Computed values

LDA gives Y₃Sc₂SiTe₅ (C2/m) (under biaxial strain of -1.6% in the (010) plane) an average DOS within approximately ±0.4 eV of the Fermi level of 0.297 states/eV per atom.